PBE predicts that silicon incorporated on the arsenic sublattice in In₃N₂As [P6₃mc] (16.7% Si doping) has a lattice constant a of 3.765 Å, a lattice constant c of 19.38 Å, a mean distance from the doped site to its 4 nearest neighbours of 2.555 Å and a change in volume per atom of -0.566 %. r2SCAN+rVV10 predicts that a two-dimensional crystal of WReS₃Te [P2₁/m] (layer count 1) (remark: doubtful) has a work function of 4.87 eV. rigid-ion Morse (force field) predicts that a Sc₂TiSiO₇(010) slab [Cm] (film thickness 13.0 Å) has a surface energy of 1.51 J/m2. PBE predicts that a (101̄0)-oriented surface of vanadium nitride (VN) [P6₃/mmc] (film thickness 9.5 Å) has a work function of 4.23 eV. In experiments on VN (Fm-3m), the work function is 3.56 eV. rev-vdW-DF2 predicts that a (11-20) film of AlBN2 (about 7 Å thick, with P for the outermost N) has an electron affinity of 3.82 eV. SevenNet-0 (machine-learned potential) gives a neutral sodium vacancy in Na₂LiF₃ [P3̄m1] (24-atom cell, chemical potentials of the pure elements) a defect formation energy of 5.33 eV. WC gives a MnP-type palladium monosilicide(001) slab [Pnma] (film thickness 12.3 Å) a surface energy of 1.89 J/m2. r2SCAN gives a Na₂LiNi₃O₆(001) slab [P1̄] (film thickness 18.6 Å) a largest spin moment on one atom of 0.864 μB. PBE gives WSiC2 [R3m] an energy of formation of 0.28 eV/atom. r2SCAN predicts that an ordered Ta₀.₅Nb₀.₅C(112̄0) slab [P6̄m2] (film thickness 9.1 Å) has a calculated band gap of 0.00 eV. r2SCAN+D3(BJ) gives ordered Zn₀.₂₅Cd₀.₇₅Te [P4̄3m] a calculated band gap of 1.33 eV. PBEsol predicts that a neutral bismuth vacancy in a sheet of ordered BiSbSe₀.₅Te₂.₅ (simulation box of 20 atoms) has a height between the outermost atoms of 7.405 Å, a mean outward shift of the defect site's first shell of neighbours of -0.016 Å and a largest shift of a host atom of 1.707 Å. r2SCAN+D3(BJ) predicts that W₂MoS₄Se₂ [Cm] has a mean spacing of the layers of 6.302 Å. PBE gives a (001)-oriented surface of manganese selenide (MnSe) [Fm3̄m] (film thickness 7.9 Å) (remark: not the ground state) a work function of 4.16 eV. PBEsol gives aluminum incorporated on the indium sublattice in indium arsenide (InAs) (1 of 16 replaced) a lattice constant a of 6.061 Å, a mean distance from the doped site to its 4 nearest neighbours of 2.484 Å and a change in volume per atom of -1.325 %. HSE06@PBE predicts that ordered KTa₀.₅Nb₀.₅O₃ [Fm3̄m] has a calculated band gap of 3.57 eV. Experiment gives KTa0.5Nb0.5O3 (alloy) a band gap of 3.6 eV. PBEsol gives an In₂AlAsSb₂(112̄0) slab [P3m1] (film thickness 4.4 Å) a surface energy of 0.38 J/m2. PBE+D3(BJ) predicts that a sheet of NbWN2I2 [Cm] (1 layer) (remark: doubtful: the cells may differ in a second way, such as a distortion that only some of them made, so their differences needn't come from the stated change) has a work function of 6.06 eV. PBEsol gives an YAgTe₂(100) slab [P4̄2₁m] (film thickness 10.4 Å) a mean distance to the nearest neighbour of 2.792 Å, a distance between the film's outermost nuclei of 10.42 Å and a shortest distance between two atoms of 2.677 Å. PBE predicts that Ge₄SiC₃ [P3m1] has a calculated band gap of 0.00 eV. PBEsol gives HfNbV₄ [R3̄m] (remark: doubtful) a density of states within about 0.4 eV of the Fermi level of 1.477 states/eV per atom. PBEsol gives mercury incorporated on the zinc sublattice in kesterite CZTS (1 of 4 replaced) a substitution energy of 1.36 eV. PBEsol predicts that a neutral aluminum vacancy (4-fold site) in a sheet of CuAl₂S₄ (simulation box of 28 atoms) has a height between the outermost atoms of 8.793 Å, a mean outward shift of the defect site's first shell of neighbours of -0.162 Å and a largest shift of a host atom of 0.313 Å. r2SCAN gives a c-boron nitride(110) slab (film thickness 5.1 Å) an electron affinity of 3.54 eV. Experiment gives BN (cubic, F-43m) an electron affinity of -0.3 eV. PBEsol predicts that the (11-20) surface of Pb2CGe [R3m] (9.9 Å film) has a work function of 3.99 eV. PBEsol predicts that potassium incorporated on the lanthanum sublattice in LaAu [Cmcm] (1 of 12 replaced) has a density of states within about 0.4 eV of the Fermi level of 0.813 states/eV per atom. PET-OMat-S (machine-learned potential) predicts that RuCuAl4 [I422] (remark: doubtful: the cell is unstable against strain in DFT) has an elastic constant C44 of 42.39 GPa and a Poisson's ratio (Hill average) of 0.320. r2SCAN+rVV10 predicts that a two-dimensional crystal of alpha-mercurous molybdate (layer count 1) has a mean distance to the nearest neighbour of 1.904 Å, a height between the outermost atoms of 4.535 Å, a lattice constant a of 4.876 Å and a lattice constant b of 8.012 Å. PBEsol predicts that ordered Hf₀.₂₅Ti₀.₇₅ [Imm2] has a density of 7.457 g/cm³, a mean distance to the nearest neighbour of 2.882 Å, a lattice constant a of 2.987 Å, a lattice constant b of 9.377 Å, a lattice constant c of 5.120 Å and a mean distance from Hf to its 12 nearest neighbours of 2.944 Å. PBE+D3(BJ) predicts that VPBr [P3m1] has a net moment of 0.33 μB/atom. rigid-ion Morse (force field) predicts that an ilmenite nickel titanate(0001) slab [R3̄] (film thickness 4.6 Å) has a surface energy of 2.41 J/m2. PBE gives a (001)-oriented surface of magnesium oxide (MgO) (film thickness 4.2 Å) an electron affinity of 1.87 eV. In experiments on MgO (Fm-3m), the electron affinity is 1 eV.